compound, space group, case, method, remark, result
Ta2Se3, P21/m, "(110) surface, 11.9 Å film", r2SCAN meta-GGA, -, conduction band minimum below the vacuum level 3.43 eV
Ru₂WTa₃, "P4/mmm, No. 123", -, PBEsol+DMFT, -, largest local d moment surviving at long times in the paramagnet 0.128 μ_B; maximum equal-time d-shell moment 1.502 μ_B; quasiparticle mass enhancement 1.099
AlCuCa, "Pnma, No. 62", "(100) surface plane, 7.0-Å-thick slab", DFT (PBEsol), -, surface formation energy 1.12 J m-2
Pt₃Mg₂Si, "R3̄m, No. 166", "Pb_Mg, 1 of 8 replaced", r2SCAN meta-GGA, -, "near-Fermi-level density of states (DOS, window half-width ≈ 0.4 eV) 0.312 states/eV per atom"
CaF2-type Al₂Pt, -, "Cr_Pt, 1 of 8 replaced", LAK, -, "near-Fermi-level density of states (DOS, window half-width ≈ 0.4 eV) 0.412 states/eV per atom; DOS spin polarization near EF -7.22 %; net spin magnetization integrated over the cell 4.74 μ_B; largest atomic spin magnetic moment 3.909 μ_B"
W₁₁V₅, "P4/mmm, No. 123", "neutral W_V (site 2 of 3), 32-atom simulation cell", r2SCAN meta-GGA, -, "near-Fermi-level density of states (DOS, window half-width ≈ 0.4 eV) 0.450 states/eV per atom"
SnPd₆La₂Ge, "C2/m, No. 12", -, SOGGA, doubtful: it relaxed to a cell whose proportions differ from the given one's by over 8%, formation energy per atom -0.68 eV per atom
Zn₅MgO₆, "P2, No. 3", "neutral v_Zn (site 2 of 3), relative to the pure elements, supercell of 24 atoms", r2SCAN meta-GGA, -, ΔEf 6.03 eV
LiFrPo, "P4/nmm, No. 129", "(100) surface plane, 15.4-Å-thick slab", HSE06 hybrid DFT, -, surface formation energy 0.22 J m-2
W₃Ta₂S₅Se₅, "Cm, No. 8", "neutral S_Se (site 1 of 5), 30-atom simulation cell", r2SCAN+D3(BJ)-ATM, -, "near-Fermi-level density of states (DOS, window half-width ≈ 0.4 eV) 0.223 states/eV per atom"
HgZn2S2Se, R3m, "(11-20) surface, 9.8 Å film", DFT-LDA, -, calculated min. direct gap 1.057 eV
In₃As₂Sb, "P3̄m1, No. 164", -, r2SCAN meta-GGA, -, "near-Fermi-level density of states (DOS, window half-width ≈ 0.4 eV) 0.453 states/eV per atom"
Cd₂AlAg₃Ba₃Ge₆, "F222, No. 22", -, DFT (PBEsol), doubtful: it relaxed to a cell whose proportions differ from the given one's by over 8%, V/N 22.7 A^3/atom
AuYMg₂, "Cmcm, No. 63", "(110) surface plane, 12.1-Å-thick slab", HSE06 hybrid DFT, doubtful: it includes the strain energy of another functional's geometry, surface formation energy 1.12 J m-2
Ba2ScO4, I4/mmm, "(001) surface, 13.2 Å film", r2SCAN meta-GGA, -, work function 4.32 eV
HfZr2Ni4Ge2Si2, Immm, -, r2SCAN meta-GGA, -, average distance from Hf to its 6 nearest neighbors 2.720 Å